When ordered Ag2Si0.25Ge0.75S3 (#1) is calculated with r²SCAN, the lattice constant a is 6.676 Å, the lattice constant b is 6.697 Å, the lattice constant c is 11.81 Å, the density is 4.701 g/cm³ and the mean distance to the nearest neighbour is 2.300 Å. We ran r²SCAN on Ti3Nb3Ir2 (Pmm2) (remark: doubtful: a label or description may not fit the structure that was computed) and found that its lattice constant a is 5.075 Å and its lattice constant b is 5.088 Å. Measurements on O (solid) at ambient pressure find a density of 1.568 g/cm³ (0 K). We ran r²SCAN+D3(BJ) on O (#139) (at 2 GPa) and found that its lattice constant a is 2.327 Å and its density is 2.711 g/cm³. When Hf3SSe3Te2 (#8) ([010] axis strained uniaxially by -2.25%) is calculated with r²SCAN+rVV10, the lattice constant a is 14.47 Å, the lattice constant b is 3.721 Å, the lattice constant c is 9.300 Å, the density is 7.375 g/cm³, the mean distance to the nearest neighbour is 2.657 Å and the shortest distance from S to its first shell of neighbours is 2.519 Å. In experiments on GeTe (β, cubic, Fm-3m) at ambient pressure, a = 6.012 Å and the density is 6.19 g/cm³. When rock-salt GeTe (at 4 GPa) is calculated with r²SCAN, the lattice constant a is 5.842 Å, the density is 6.671 g/cm³, the mean distance to the nearest neighbour is 2.921 Å, the shortest distance from Ge to its first shell of neighbours is 2.921 Å, the longest distance from Ge to its first shell of neighbours is 2.921 Å and the change in volume is -6.620 %. We ran r²SCAN on MgZrPt4Ga2 (#38) (+1% equibiaxial strain in (001)) and found that its lattice constant a is 7.259 Å, its lattice constant b is 3.446 Å, its lattice constant c is 10.61 Å, its density is 12.95 g/cm³, its mean distance to the nearest neighbour is 2.622 Å and its shortest distance from Zr to its first shell of neighbours is 2.872 Å. We ran GGA-PBEsol on Ti6CrSb2 (#38) (at 6 GPa) and found that its lattice constant a is 3.311 Å, its lattice constant b is 12.44 Å, its lattice constant c is 7.173 Å, its density is 6.549 g/cm³, its mean distance to the nearest neighbour is 2.605 Å and its shortest distance from Cr to its first shell of neighbours is 2.399 Å. We ran r²SCAN on Zr2WTi2C5 (#160) and found that its lattice constant a is 3.176 Å, its lattice constant c is 38.89 Å, its density is 7.657 g/cm³, its mean distance to the nearest neighbour is 2.229 Å, its shortest distance from W to its first shell of neighbours is 2.200 Å and its longest distance from W to its first shell of neighbours is 2.200 Å. We ran r²SCAN on AgAu5Sn4Sb4 (#2) (at 1 GPa) and found that its lattice constant a is 6.792 Å, its lattice constant b is 6.802 Å, its lattice constant c is 8.471 Å, its density is 10.09 g/cm³, its mean distance to the nearest neighbour is 2.748 Å and its shortest distance from Sb to its first shell of neighbours is 2.706 Å. We ran r²SCAN+D3(BJ) on HfTaNb2S8 (C2/m) (+1% biaxial strain in the (100) plane) and found that its lattice constant a is 13.13 Å, its lattice constant b is 3.464 Å, its lattice constant c is 12.00 Å, its density is 5.463 g/cm³, its mean distance to the nearest neighbour is 2.472 Å and its shortest distance from S to its first shell of neighbours is 2.426 Å. In the lab, Ru (hexagonal, P63/mmc) shows a density of 12.3 g/cm³ (298 K). We ran r²SCAN on Ru (Fm-3m) and found that its lattice constant a is 3.790 Å, its density is 12.34 g/cm³, its mean distance to the nearest neighbour is 2.680 Å and its shortest distance from Ru to another atom is 2.680 Å. We ran r²SCAN on WMo3VC5 (#38) and found that its lattice constant a is 2.803 Å, its lattice constant b is 2.901 Å, its lattice constant c is 25.04 Å, its density is 9.504 g/cm³, its mean distance to the nearest neighbour is 2.174 Å and its shortest distance from W to its first shell of neighbours is 2.186 Å. When MoNO5 (C2/c) (at 4 GPa) is calculated with r²SCAN, the lattice constant a is 7.100 Å, the lattice constant b is 6.550 Å, the lattice constant c is 7.179 Å, the density is 4.436 g/cm³, the mean distance to the nearest neighbour is 1.512 Å and the mean distance from the N site to its 4 nearest neighbours is 1.372 Å. We ran r²SCAN on YSc3Ru6Ni2 (#160) and found that its lattice constant a is 5.125 Å, its lattice constant c is 25.20 Å, its density is 8.236 g/cm³ and its mean distance to the nearest neighbour is 2.694 Å. When unstrained In2Si2O7 (C2/m) is measured, the density is 5112 kg/m³. We ran r²SCAN on In2Si2O7 (P21/m) (+1.5% uniaxial strain along [100]) and found that its lattice constant a is 5.023 Å, its lattice constant b is 7.660 Å, its lattice constant c is 7.202 Å, its density is 5.069 g/cm³, its mean distance to the nearest neighbour is 1.715 Å and its shortest distance from In to its first shell of neighbours is 2.130 Å. We ran r²SCAN on GaIn5As3Sb3 (#25) and found that its lattice constant a is 4.424 Å, its lattice constant b is 13.31 Å, its lattice constant c is 6.264 Å, its density is 5.554 g/cm³, its mean distance to the nearest neighbour is 2.652 Å and its shortest distance from Sb to its first shell of neighbours is 2.646 Å.